Computed values

r²SCAN+rVV10 run on monoclinic (CH3NH3)2NaRuBr6 in C2/m finished: Ru magnetic moment = 0.79 μ_B
r2SCAN meta-GGA run on AgCuRuO4 in Imma finished: Ag magnetic moment = 0.08 μ_B, Cu magnetic moment = -0.46 μ_B, Ru magnetic moment = 1.43 μ_B
r2SCAN meta-GGA run on tetragonal GdNiBC in P4/nmm finished: Gd magnetic moment = 6.92 μ_B, C magnetic moment = -0.06 μ_B
r2SCAN meta-GGA run on monoclinic K3U2TiS6 in C2/m finished: U magnetic moment = 2.35 μ_B, Ti magnetic moment = 1.26 μ_B
r2SCAN meta-GGA run on tetragonal Rh2NiGa in P4/mmm finished: Rh magnetic moment = 0.51 μ_B, Ni magnetic moment = 1.01 μ_B, Ga magnetic moment = -0.03 μ_B
r²SCAN+U run on Mn3Sn2V(PO4)6 in R3 finished: V magnetic moment = 0.80 μ_B
r2SCAN meta-GGA run on tetragonal CsTlTcF6 in P42nm finished: Tc magnetic moment = 1.73 μ_B
r²SCAN+U run on NaCrVF6 in P-31c finished: Cr magnetic moment = 2.44 μ_B, V magnetic moment = 2.27 μ_B